Computed values

HSE06 gives Nb3AtBr7 in P3m1 a calculated VBM–CBM gap of 1.14 eV.
HSE06 gives Rb2TaNiS4 in Fddd a calculated VBM–CBM gap of 2.56 eV.
r2SCAN+rVV10 predicts that C7H17Br2MnNO4 in P21 has a calculated VBM–CBM gap of 3.50 eV.
HSE06 gives C18H12F3NO3 in P-1 a calculated VBM–CBM gap of 3.60 eV.